Simulation summary

Formula	System	Method	Remark	Core-level C 1s binding-energy shift (relative to C bonded to 2 C and 2 Co in gaseous CCTBA) [eV]
clean amorphous InGaZnO4 surface	C atom (bonded to 2 C and 2 Co) of intact adsorbed dicobalt hexacarbonyl tert-butylacetylene, adsorption density 0.86 nm⁻²	HSE06 ΔSCF on r2SCAN+rVV10 geometries	not checked against measurements; one small patch, and a learned potential made the glass	-0.01